Computed values

Zr5InPb3 in P6_3/mcm, indium-site gallium (GaIn), 1 out of 4; DFT (PBEsol); energy of substitution: -0.95 eV